Calculated properties

crystal  symmetry  system  method  result
(001) scheelite-type barium molybdate surface  #88  -  r2SCAN+U  IP 7.13 eV
MoTi3N4  #221  -  hybrid DFT (HSE06)  max. atomic moment 0.77 Bohr magnetons; μ_0M_s 0.17 T
Sn4Cu3CaO12  #204  -  r2SCAN+U, quasi-harmonic to first order  r2SCAN+U mean linear CTE at room temperature 6.1 ×10⁻⁶ K⁻¹; linear expansion coefficient α averaged over 300–1000 K using r2SCAN with a Hubbard U correction 7.5 ×10⁻⁶ K⁻¹; Grüneisen γ (r²SCAN+U, 300 K) 1.27; r2SCAN+U thermal pressure coefficient at room temperature 3.59 MPa/K
FeSr2O4  #139  -  r2SCAN+DMFT at 600 K with no U on the anions, paramagnetic, from the conductivity under 0.5 eV  plasma energy from the DMFT conductivity integrated up to 0.5 eV 1.18 eV
Cu2BeSiTe4  I-42m  -  DFT (r2SCAN)  lattice thermal conductivity along the most conductive direction at room temperature (BTE, r2SCAN) 14.42 W/m-K
Sb4TeS2  #166  -  r2SCAN+D4  enthalpy of formation -0.09 eV atom⁻¹
Cu3SiO5  #12  -  r2SCAN+U  calculated E_g (direct) 1.28 eV
InZn2AgPo4  #121  -  hybrid DFT (HSE06)  cell volume per atom 34.6 A^3/atom
paramelaconite (Cu4O3)  -  -  DFT (r2SCAN)  enthalpy of formation -0.65 eV atom⁻¹
EuB2O4 (europium(II) metaborate)  #60  -  hybrid DFT (HSE06)  calculated E_g (direct) 2.47 eV
chalcopyrite silver gallium selenide  -  -  AMSET without the carriers' screening of phonons (r2SCAN's bands fitted to HSE06's, with spin-orbit coupling)  hole mobility at 600 K (AMSET) 17 cm² V⁻¹ s⁻¹; p-type PF_max (AMSET, 600 K) 9.7 μW/(cm K²); Seebeck coefficient calculated with AMSET at 600 K and a hole concentration of 10¹⁹ cm⁻³ 376 uV/K; peak p-type ZT at 600 K with an assumed lattice thermal conductivity 0.37; μ_h (AMSET, 600 K, second-best axis) 15 cm² V⁻¹ s⁻¹; 1/τ_POP (holes, pure crystal, 600 K) 127.8 per ps
Ta4SrO6  #123  -  G0W0@r2SCAN  G0W0/r2SCAN relative band narrowing at E_F -1 %; occupied bandwidth from G₀W₀ on top of r²SCAN 10.10 eV; Z(E_F) from r2SCAN-based G0W0 0.662
TiP-type HfP  P63/mmc  (20-21) surface  DFT (r2SCAN)  surface energy 1.57 J m⁻²
IrScO4  #14  -  DFT (r2SCAN)  calculated band-gap energy 0.25 eV
Ti4Re3Ni  Im-3m  -  DFT (r2SCAN)  enthalpy of formation -0.44 eV atom⁻¹
Na3Pt4Ge4  I-43m  -  DFT (r2SCAN)  total magnetic moment per atom 0.00 μ_B/atom
ScBC  #194  compare: mixture  DFT-PBEsol  V_PBEsol 8.73 A^3/atom; formation energy calculated with the PBEsol functional -0.716 eV atom⁻¹
Ga2SiS  #122  temperature: 600, carriers: holes, doping: 19  DFT (r2SCAN)  AMSET p-type PF_best/PF_worst at 600 K and the optimal doping for the best axis 1.1; peak p-type ZT at 600 K with an assumed lattice thermal conductivity 1.57; valence-band deformation potential 1.2 eV; high-frequency dielectric constant used as input to AMSET 10.2; zero-frequency dielectric constant ε(0) given to AMSET 13.9; effective POP energy 36 meV
BeTa  #63  -  DFT (r2SCAN)  square root of the Fermi-surface average of v_F² 4.75 10⁵ m/s; unscreened plasma frequency along a 4.81 eV; Drude plasma frequency for E ∥ b 4.67 eV; ħω_p,c 6.18 eV
Ru3Zr2Y  #123  -  DFT (r2SCAN)  total magnetic moment per atom 0.00 μ_B/atom
chalcopyrite SnMgSb2  -  -  HSE06 with spin-orbit coupling where it matters, over all directions  m_e* 0.09 mₑ
Ag2CaO4  #88  -  hybrid DFT (HSE06)  calculated band-gap energy 2.50 eV
CrB-type AlHf  #63  -  DFT-PBEsol  total magnetic moment per atom 0.00 μ_B/atom
Al4Ni2Sc3  #174  -  isotropic Eliashberg theory in r2SCAN  superconducting critical temperature T_c from the isotropic Eliashberg equations 0.0 K